Task: estimate the r2SCAN meta-GGA result for the (110) surface of RuPdP [F-43m] (5.9 Å film).
Answer: density of states within about 0.2 eV of the Fermi energy 0.711 states/eV per atom